DFT results

ordered Cs₀.₅Rb₁.₅S (#115)
functional: PBEsol
CBM effective mass: 0.34 mₑ

Cd4HgZnTe6 (P3m1)
functional: SG4
CBM effective mass: 0.04 mₑ

YGeTaO₆ (#149), ε_biax = -1% in the (0001) plane
functional: HSE06
CBM effective mass: 0.68 mₑ

SO2 (Aea2), +2% uniaxial strain along [010], other dimensions held
functional: HSE06+D3
CBM effective mass: 2.85 mₑ